DFT results

Formula  Space group  Case  Functional  Remark  Result
Cu₂Ni₅Mn  I4/mmm, No. 139  -  MACE-MPA-0 (machine-learned potential)  -  bulk modulus B 166 GPa
MnPtCu2  P4/mmm  at 2.5 GPa  HSE06  -  magnetization M 1.19 Bohr magnetons per atom
ordered In₀.₅Al₀.₅P₀.₅As₀.₅  Pmm2, No. 25  -  PBEsol  -  V/N 24.0 A^3/atom
ReLi₂Cl₆  P3̄1m, No. 162  using the Li₂ReBr₆ cell parameters  r2SCAN+rVV10  -  Voigt–Reuss–Hill shear modulus 4.12 GPa; Hill-averaged Young's modulus 8.99 GPa; C11 25.54 GPa; C12 5.55 GPa; C13 -1.99 GPa; C33 1.77 GPa
GaInZnSe₃Te  P1, No. 1  ε_[100] = +2.4%, uniaxial  HSE06  -  theoretical band gap 1.94 eV
MnNaCs₂H₆  P3̄m1, No. 164  -1.5% (0001) biaxial strain  B1WC  doubtful  theoretical band gap 2.34 eV
HgPbSSe  P2/m  at 3 GPa  HLE17  -  theoretical band gap 0.32 eV
Sr₂CdPBi  Cmc2₁, No. 36  -  PBEsol  -  enthalpy of formation -0.81 eV/atom